Simulation summary

At the DFT (PBEsol) level, YNi2TaO6 [R3] shows a polycrystalline shear modulus in the Voigt-Reuss-Hill approximation of 59.83 GPa, an E_VRH of 160.1 GPa, a C11 of 252.3 GPa, a C12 of 138.7 GPa and a C13 of 123.1 GPa.

According to DFT (PBEsol), SrCdS2O8 [R-3] (on the lattice of SrMgS2O8) has a polycrystalline shear modulus in the Voigt-Reuss-Hill approximation of 37.13 GPa, an E_VRH of 97.82 GPa, a C11 of 152.3 GPa, a C12 of 74.88 GPa and a C13 of 67.65 GPa.

At the SevenNet-0 (machine-learned potential) level, Co₃Ru₄Cu₅ [P3m1] shows a polycrystalline shear modulus in the Voigt-Reuss-Hill approximation of 31.09 GPa, an E_VRH of 87.82 GPa, a C11 of 225.7 GPa, a C12 of 182.4 GPa, a C13 of 108.9 GPa and a C33 of 258.7 GPa.

At the SevenNet-l3i5 (machine-learned potential) level, ordered Zr₀.₇₅Ti₀.₂₅Sb [P3m1] shows a polycrystalline shear modulus in the Voigt-Reuss-Hill approximation of 21.55 GPa, an E_VRH of 59.74 GPa, a C11 of 96.77 GPa, a C12 of 78.23 GPa, a C13 of 86.38 GPa and a C33 of 96.07 GPa.

According to PET-OMat-S (machine-learned potential), TiCo₂Si₆ [P-3m1] has a polycrystalline shear modulus in the Voigt-Reuss-Hill approximation of 63.05 GPa, an E_VRH of 164.4 GPa, a C11 of 205.3 GPa, a C12 of 121.3 GPa, a C13 of 88.64 GPa and a C33 of 250.2 GPa.

According to SevenNet-0 (machine-learned potential), ordered Ni₂Si₀.₅Ge₀.₅ [Pmn2₁] has a polycrystalline shear modulus in the Voigt-Reuss-Hill approximation of 34.64 GPa, an E_VRH of 96.76 GPa, a Poisson's ratio from the Hill-averaged bulk and shear moduli of 0.397, a speed of sound (longitudinal, polycrystalline) of 4.987 km s⁻¹, a polycrystalline shear wave velocity of 2.063 km s⁻¹ and a Debye characteristic temperature from elastic data of 308.7 K.

According to PET-OMat-S (machine-learned potential), Y₃Rh₂PtIn₃ [P-62m] has a polycrystalline shear modulus in the Voigt-Reuss-Hill approximation of 27.28 GPa, an E_VRH of 74.50 GPa, a C11 of 130.0 GPa, a C12 of 85.38 GPa, a C13 of 78.76 GPa and a C33 of 99.46 GPa.

At the PET-OMat-S (machine-learned potential) level, PdIn₂ [Fm-3m] shows a polycrystalline shear modulus in the Voigt-Reuss-Hill approximation of 19.75 GPa, an E_VRH of 54.23 GPa, a C11 of 92.88 GPa, a C12 of 60.13 GPa, a C44 of 22.39 GPa and a Poisson's ratio from the Hill-averaged bulk and shear moduli of 0.373.

According to SevenNet-l3i5 (machine-learned potential), Y₂IrZn [P4/mmm] has a polycrystalline shear modulus in the Voigt-Reuss-Hill approximation of 23.26 GPa, an E_VRH of 63.86 GPa, a C11 of 110.0 GPa, a C12 of 75.58 GPa, a C13 of 68.42 GPa and a C33 of 108.2 GPa.

At the PET-OMat-S (machine-learned potential) level, V3FeAl2C2 [P3m1] shows a polycrystalline shear modulus in the Voigt-Reuss-Hill approximation of 113.6 GPa, an E_VRH of 277.1 GPa, a C11 of 310.3 GPa, a C12 of 84.34 GPa, a C13 of 98.63 GPa and a C33 of 300.3 GPa.

According to MACE-MPA-0 (machine-learned potential), CrPO₄ (chromium orthophosphate) [Cmcm] (at 15 GPa) has a polycrystalline shear modulus in the Voigt-Reuss-Hill approximation of 90.50 GPa, an E_VRH of 235.1 GPa, a Poisson's ratio from the Hill-averaged bulk and shear moduli of 0.299, a speed of sound (longitudinal, polycrystalline) of 8.711 km s⁻¹, a polycrystalline shear wave velocity of 4.666 km s⁻¹ and a Debye characteristic temperature from elastic data of 725.3 K.

At the SevenNet-0 (machine-learned potential) level, FePtPd₃Ni₃ [Pmm2] shows a polycrystalline shear modulus in the Voigt-Reuss-Hill approximation of 50.28 GPa, an E_VRH of 138.7 GPa, a Poisson's ratio from the Hill-averaged bulk and shear moduli of 0.379, a speed of sound (longitudinal, polycrystalline) of 4.734 km s⁻¹, a polycrystalline shear wave velocity of 2.087 km s⁻¹ and a Debye characteristic temperature from elastic data of 295.2 K.